First-principles data

| Crystal | Symmetry | System | Functional | Remark | Result |
|---|---|---|---|---|---|
| P solute atom in the Σ9 (221)/[1-10] symmetric tilt GB of face-centred cubic Ir | - | replacing iridium 0.9 Å from the grain-boundary plane, one solute atom for every 0.89 nm² | r²SCAN | this method missed its lab check; the solute relaxes over 1 Å off that site | segregation energy from a substitutional site in bulk Ir (negative if bound) -1.45 eV |
| tetragonal molybdenum nitride (Mo2N) | I41/amd | - | r²SCAN | not checked against measurements | bulk ballistic conductance per area at 300 K (along [010]) 0.922 ×10¹⁵ S/m² |
| cubic intermetallic IrAl | Pm-3m | freestanding (110) thin film (t = 2.96 nm), 14-layer slab at 300 K, current in the [001] direction, from site projections within atomic spheres | r²SCAN | - | share of the ballistic conductance (layer 1 from the top, Al/Ir) 14.6 %; share of the ballistic conductance (layer 2 from the top, Al/Ir) 9.5 %; share of the ballistic conductance (layer 3 from the top, Al/Ir) 6.3 %; share of the ballistic conductance (layer 4 from the top, Al/Ir) 4.6 %; share of the ballistic conductance (layer 5 from the top, Al/Ir) 4.6 %; share of the ballistic conductance (layer 6 from the top, Al/Ir) 5.0 % |
| a-InGaZnO4 at a low density of 4.75 g/cm³ | - | O atom (bonded to 2 In and 1 Ga; 3.90 Å from the defect) at an O vacancy (charge +2; the missing O was bonded to 3 In; nearest metals In at 2.4 Å, In at 2.6 Å, In at 2.9 Å, Zn at 3.1 Å and In at 4.0 Å) | HSE06 on r2SCAN geometries | such values missed their lab check; a learned potential made the glass | quadrupole coupling C_Q of ¹⁷O 4.37 MHz |
| 2H-AlN | - | Zr_Al, ground-state configuration in each charge state | DD-r2SCAN | not checked against measurements | lowest principal value of the elastic dipole (positive if it expands the crystal) (charge -1, Fermi level at the valence band top) 3.9 eV; middle principal value of the elastic dipole (positive if it expands the crystal) (charge -1, Fermi level at the valence band top) 22.5 eV; highest principal value of the elastic dipole (positive if it expands the crystal) (charge -1, Fermi level at the valence band top) 22.5 eV |
| amorphous SiO2 with 4.1 OH per nm² | - | H2O adsorbed on a full inhibitor layer of HCOOH (bound by HCOOH + OH* → CHO2* + H2O; 4.1 per nm²), 1.45 nm² cell | optB88-vdW//r2SCAN+rVV10 | r2SCAN+rVV10 missed its lab check on layers' densities and losses; one patch of a glass that a learned potential made; the reference surface relaxed to a lower form; the slab has a lower form | molecular adsorption energy (negative if bound) -0.58 eV |
| clean Ru(0001) | - | reaction [C2F3O2]* + Ru(tmm)(CO)3 → [C2F3O2]Ru(tmm)(CO)2* + CO (Ru(tmm)(CO)3 = tricarbonyl(trimethylenemethane)ruthenium) at a full inhibitor layer of CF3COOH (bound by CF3COOH → C2O2F3* + ½ H2; 6.3 per nm²), 1.57 nm² slab cell, gas phase at 10 Pa | transition-state theory on r2SCAN+rVV10 | not checked against measurements; with estimated vibrations | Arrhenius activation energy of desorption of the gaseous product (250 °C) 0.18 eV; log10 of the prefactor of desorption of the gaseous product in s⁻¹ (250 °C) 14.6; log10 of the rate constant of desorption of the gaseous product in s⁻¹ (250 °C) 12.9 |
| selenium–barium neutral-atom pair in isolation | - | energy: CM frame, scattering: classical, potential: repulsive part, state: lowest found | scalar-relativistic LDA | not checked against measurements | momentum-transfer cross section (at 100 eV) 5.38 Å²; momentum-transfer cross section (at 300 eV) 3.30 Å²; momentum-transfer cross section (at 1000 eV) 1.79 Å²; momentum-transfer cross section (at 3000 eV) 0.938 Å² |
| freestanding Hf0.5Zr0.5O2 membrane with (101) faces and 8 cation layers, derived from the polar oIII polymorph (Pca2_1) | - | polar axis c, Hf and Zr in alternate planes, with 1 × (O²⁻ added on the positive face and O²⁻ taken off on the negative face) per 37 Å² cell | r2SCAN+rVV10 | not checked against measurements; it may have no barrier to the lower form; only metastable | change from the bulk in the spacing between cation layers 7 and 8 (counted from the polarization's positive face) -6.4 % |
| polar orthorhombic (Pca21) HfO2 with Be on 3.12% of the cation sites and compensating vacancies on 1.56% of the O sites | - | (001) film at -2% biaxial strain, one quasi-random Hf31BeO63 cell | r2SCAN+rVV10 | - | density 10.542 g/cm³; effective polar phonon frequency 327 cm-1 |
| pristine TiN(100) | - | tricarbonyl(trimethylenemethane)ruthenium adsorbed on a full inhibitor layer of hexafluoroacetylacetone (enol) (bound by Hhfac → C5HO2F6* + ½ H2; 2.8 per nm²), less one molecule per cell,, 1.78 nm² slab cell, gas phase at 10 Pa | transition-state theory on r2SCAN+rVV10 | not checked against measurements; its electronic state is in doubt; with estimated vibrations | log10 of the equilibrium fractional coverage by the intact molecule, ignoring reactions (250 °C) -6.6 |
| one adsorbed Mo atom at a step along the close-packed direction of Mo(110) with an alternating Mo–Co edge | - | - | RPBE | the added element's arrangement is assumed | energy at the step's foot relative to the terrace -0.431 eV |